Calculated properties

| crystal | space group | case | theory | maximum long-time d-shell magnetic moment in the paramagnetic phase [μB] | largest instantaneous d-shell magnetic moment [μB] |
|---|---|---|---|---|---|
| NbW$_3$S$_4$Se$_4$ | #187 | neutral vacancy on the S sublattice (VS) (next to 3 W), 36-atom cell | PBEsol+DMFT | 0.224 | 1.691 |
| inverse Heusler Mn$_2$CoSb | - | - | PBEsol+DMFT | 3.287 | 3.483 |
| Fe2Co2Pd | - | (101) film, about 11 Å thick (on the ordered crystal's own axes) | PBEsol+DMFT | 2.737 | 2.896 |
| MnIr$_3$Al$_2$ | #123 | Al-site Sn (SnAl), 1 in 8 | PBEsol+DMFT | 3.893 | 4.003 |